Computed values

C₃₀H₁₀F₆N₂O₄S₂ [P2₁/c] by LDA -> calculated Eg^dir 0.792 eV
CoAuCu₄Sn₆ [P-3m1] by MACE-MPA-0 (machine-learned potential) -> V/N 19.6 Å³ per atom
Sr₃Li₂Fe₂O₅Se₂ [I4/mmm] by HSE06 -> maximum local spin moment 4.203 μ_B
Na2SrSe2 [P-3m1] by MACE-MPA-0+D3(BJ) (machine-learned potential) -> lowest optical-branch frequency at the BZ center (negative for an imaginary mode) 94.81 cm⁻¹
SiHF₃ [P6₃], at a pressure of 8 GPa by HSE06+BSE -> lowest direct exciton binding energy 2.498 eV, first bright exciton energy EX 8.071 eV, n_BSE(589 nm) 1.542
Mg3HgS3Se [Amm2], on the lattice of Cd3HgS3Se by PBEsol -> directionally averaged hole effective mass (harmonic mean) 0.436 mₑ, G_Hill 18.12 GPa, Hill-averaged Young's modulus 47.55 GPa, Voigt-Reuss-Hill Poisson ratio ν_VRH 0.312, longitudinal wave speed cL in a polycrystal 4.276 km s⁻¹
CaNiCoC₂ [I-4m2] by PBEsol -> bulk modulus 138 GPa
Nb₄Mo₃Ru₂ [P-3m1] by r2SCAN -> a 4.500 Å, unit-cell edge length c 8.295 Å, ρ_calc 9.835 g/cm³, average nearest-neighbor distance 2.743 Å
BaCuZn₂ [Cmcm] by PBEsol -> V/N 22.0 Å³ per atom
TiMoN2 [P4/mmm] by MACE-MPA-0 (machine-learned potential) -> lowest optical-branch frequency at the BZ center (negative for an imaginary mode) -162.5 cm⁻¹
MnNi5 [P-62m] by PBEsol+SOC -> near-Fermi-level density of states (DOS, window half-width ≈ 0.2 eV) 1.434 states/eV per atom, maximum local spin moment 2.940 μ_B, largest orbital moment magnitude on any atom 0.046 μ_B
Rh4AgCu [Amm2] by HSE06 -> calculated energy band gap 0.00 eV